Computed values

Compound	Case	Functional	IAO net charge q(Ru) [e]	IAO atomic charge averaged over the I ligands [e]	Average H2O ligand charge (IAO) [e]	Intrinsic atomic orbital (IAO) charge of the most positive hydrogen [e]	Electron spin population at the ruthenium centre
aqueous-phase [RuI₂(H₂O)₄]+	octahedral, doublet	ωB97M-V/SMD//B3LYP-D4 with no outer waters	1.11	-0.54	0.24	0.452	0.96